When tetragonal Ag$_4$TeSe$_5$ [I4/m, tetragonal] is calculated with r2SCAN, the RMS Fermi velocity v$_F$,rms is 5.47 10⁵ m/s.
We ran G0W0 from r²SCAN (with r²SCAN's spin-orbit coupling added) on trigonal Lu$_2$O$_2$S [P$\bar{3}$m1, trigonal] and found that its calculated G0W0+SOC direct band gap is 4.74 eV and its calculated ΔE$_g$ (direct minus fundamental, SOC-corrected G0W0) is 0.05 eV.